Simulation summary

GGA-PBEsol predicts that Ni2SiP3 [P21] has a ρ_calc of 4.94 g/cm3 and a DOS at EF of 0.29 per eV per atom.

a learned potential, on a structure that the potential relaxed and DFT didn't predicts that Zr3Be3SiB2 [P-62m] has a MLIP-relaxed volume (no DFT relaxation) of 12.49 Å³ per atom, a formation energy from a machine-learning potential on its own relaxed structure without DFT relaxation of -0.669 eV/atom and a MLIP energy above competing phases (MLIP-relaxed structure, no DFT relaxation) of 44 meV/atom.